Simulation summary

Within transition-state theory on optB88-vdW//r2SCAN+rVV10, an inhibitor layer of imidazole (bound by imidazole → imidazole*) on a-SiO2 with an OH site density of 4.1 sites/nm² (0.7 molecules per nm² in a 1.45 nm² surface cell) (remark: r2SCAN+rVV10 missed its lab check on layers' densities and losses; one patch of a glass that a learned potential made; the slab has a lower form; this layer may not form) is found to have a base-10 logarithm of the rate constant for desorption of the intact molecule in s⁻¹ at 150 °C of 0.9, a base-10 logarithm of the rate constant for desorption of the intact molecule in s⁻¹ at 250 °C of 4.0, a base-10 logarithm of the rate constant for desorption of the intact molecule in s⁻¹ at 350 °C of 6.0 and a base-10 logarithm of the rate constant for desorption of the intact molecule in s⁻¹ at 450 °C of 7.5.